DFT results

According to r²SCAN+U+rVV10 shifted to the HSE06 gap, TlCrVCl6 [P-31c] has an ordinary refractive index at 589 nm of 2.02 and a RI at 589 nm (along c) of 1.74.
According to r²SCAN+rVV10, Gd2AlSiI2 [P3m1] has a bare plasma frequency ω_pl of 2.88 eV, a root mean square (RMS) electron velocity on the Fermi surface of 6.22 ×10⁵ m/s, a ρ_0λ product of 38.8 ×10⁻¹⁶ Ω m², a plasma frequency along the direction where it is lowest of 0.32 eV, an ω_p,max of 3.52 eV and a ρ × λ (best axis) of 26.0 ×10⁻¹⁶ Ω m².
According to r2SCAN, V2RhC [P63/mmc] has an imaginary part of the interband dielectric function at 3 eV of 16 and an imaginary part of the interband dielectric function at 5 eV of 11.
According to r2SCAN, ZrCu2Ga3 [Cmmm] has a λ_dip (reflectance) of 660 nm and a dip reflectance of 49 %.
At the r2SCAN level, Ca2IrAuC [P4/mmm] shows a bulk modulus K of 86 GPa.
According to r²SCAN+rVV10, K2PuHfTe4 [P2/m] has a bare plasma frequency ω_pl of 1.51 eV, a root mean square (RMS) electron velocity on the Fermi surface of 2.45 ×10⁵ m/s, a ρ_0λ product of 59.7 ×10⁻¹⁶ Ω m², a plasma frequency along the direction where it is lowest of 0.35 eV, an ω_p,max of 1.97 eV and a ρ × λ (best axis) of 36.9 ×10⁻¹⁶ Ω m².
According to r2SCAN, CeNi3In6 [Pmmn] has a mean Ce Bader volume of 22.8 Å³, a mean Ni Bader volume of 15.2 Å³ and a mean In Bader volume of 21.8 Å³.
At the r²SCAN+rVV10 level, PbSe6Br2 [C2/m] shows a per-atom electron population of the occupied Pb(6s) states of 2.0, a centroid of the occupied Pb 6s PDOS (E_VBM = 0) of -7.04 eV, a per-atom electron population of the occupied Pb(6p) states of 1.5, a per-atom electron population of the occupied Se(4p) states of 4.0, a per-atom electron population of the occupied Br(4p) states of 5.4 and a centroid of the occupied Br 4p PDOS (E_VBM = 0) of -2.19 eV.
According to r2SCAN, LuRhPo [F-43m] has an enthalpy of formation of -0.95 eV per atom.
At the r²SCAN + SOC level, SrAl2SnS6 [C2/c] shows a hole-band spin splitting of 0.00 meV, a valence-band linear Rashba/Dresselhaus spin-splitting coefficient of 0.00 eV Å, a conduction-band spin splitting of 0.00 meV and a spin-splitting coefficient α_CB of 0.00 eV Å.
According to r²SCAN+rVV10, NaHg2InBr4 [P1] has an enthalpy of formation of -0.83 eV per atom.
According to r²SCAN + SOC, HgC4N2H4Cl2 [C2/m] has an E_g (r2SCAN+SOC) of 2.39 eV.